HgPd3O6 (No. 65) was studied in r2SCAN, where its shortest Pd–O bond length equals 1.99 Å and its shortest Hg–O bond length equals 2.35 Å.
Within r2SCAN, Ta2Ni9Zn (No. 123) is found to have a shortest Ta–Ni bond length of 2.50 Å, a distance between nearest nickel atoms of 2.52 Å and a shortest Ni–Zn bond length of 2.52 Å.
Within r2SCAN, Cs4RbAu2H (No. 12) is found to have a shortest Cs–H bond length of 3.14 Å, a shortest Cs–Au bond length of 3.60 Å and a shortest Rb–Au bond length of 3.75 Å.
Within r2SCAN, Ti3Se (No. 82) is found to have a shortest Ti–Se bond length of 2.56 Å.
Within r2SCAN, Nb2NiAu (No. 123) is found to have a distance between nearest niobium atoms of 2.76 Å and a shortest Ni–Au bond length of 2.76 Å.
Within r2SCAN, Fe3NiB2 (Fmm2) is found to have a distance between nearest boron atoms of 2.10 Å, a shortest Ni–B bond length of 2.15 Å and a shortest Fe–B bond length of 2.17 Å.
Li4Ba2TlBi3 (No. 115) was studied in r2SCAN+rVV10, where its shortest Li–Bi bond length equals 2.74 Å, its shortest Li–Tl bond length equals 2.89 Å and its shortest Ba–Bi bond length equals 3.67 Å.
Within r2SCAN, Hf3Zr2Ge3 (No. 193) is found to have a shortest Hf–Ge bond length of 2.73 Å and a distance between nearest zirconium atoms of 2.78 Å.
Rb2K2HgSb2 (No. 166) was studied in r2SCAN+rVV10, where its shortest Hg–Sb bond length equals 2.66 Å, its shortest K–Sb bond length equals 3.47 Å and its shortest Rb–Sb bond length equals 3.74 Å.
Nb2S2IBr (No. 44) was studied in r2SCAN+rVV10, where its shortest Nb–S bond length equals 2.38 Å, its shortest Nb–Br bond length equals 2.82 Å and its shortest Nb–I bond length equals 2.98 Å.
Within r2SCAN+rVV10, SrCa2I6 (No. 12) is found to have a shortest Ca–I bond length of 3.13 Å and a shortest Sr–I bond length of 3.25 Å.
Within r2SCAN+U, ZnNiP2O7 (No. 14) is found to have a shortest P–O bond length of 1.50 Å, a shortest Zn–O bond length of 1.95 Å and a shortest Ni–O bond length of 2.03 Å.
Within r2SCAN, MoMn2GaN (No. 123) is found to have a shortest Mn–N bond length of 1.97 Å, a shortest Mo–N bond length of 2.05 Å and a shortest Mo–Ga bond length of 2.78 Å.
Within r2SCAN, Fe2Rh3Cu (No. 164) is found to have a shortest Fe–Rh bond length of 2.51 Å and a shortest Rh–Cu bond length of 2.57 Å.
Li5Tl2 (No. 166) was studied in r2SCAN, where its shortest Li–Tl bond length equals 2.81 Å and its distance between nearest lithium atoms equals 2.84 Å.
Within r2SCAN+rVV10, C7H8O4 (No. 14) is found to have a shortest C–H bond length of 1.09 Å, a shortest C–O bond length of 1.20 Å and a distance between nearest carbon atoms of 1.49 Å.
Within r2SCAN+U+rVV10, WSF4 (No. 29) is found to have a shortest W–F bond length of 1.84 Å and a shortest W–S bond length of 2.09 Å.
Within r2SCAN, Mg3PdCu2In3 (No. 189) is found to have a shortest Mg–Pd bond length of 2.67 Å, a shortest Mg–Cu bond length of 2.79 Å and a shortest Cu–In bond length of 2.89 Å.
Within r2SCAN+rVV10, Ba2PoO (No. 129) is found to have a shortest Ba–O bond length of 2.44 Å and a shortest Ba–Po bond length of 3.61 Å.
Within r2SCAN+U, NiThF6 (No. 225) is found to have a shortest Ni–F bond length of 2.00 Å and a shortest Th–F bond length of 2.23 Å.
Within r2SCAN, TaV5Mo6 (No. 71) is found to have a shortest V–Mo bond length of 2.62 Å and a shortest Ta–Mo bond length of 2.70 Å.
Within r2SCAN, Zr2TiInC (P4/mmm) is found to have a shortest Ti–C bond length of 2.10 Å, a shortest Zr–C bond length of 2.30 Å and a shortest Zr–In bond length of 3.12 Å.
Within r2SCAN+rVV10, C2H4O (No. 14) is found to have a shortest C–H bond length of 1.09 Å and a shortest C–O bond length of 1.44 Å.
Within r2SCAN+rVV10, Ba2PbAsP (No. 11) is found to have a shortest Pb–P bond length of 2.64 Å, a shortest Pb–As bond length of 2.98 Å and a shortest Ba–P bond length of 3.10 Å.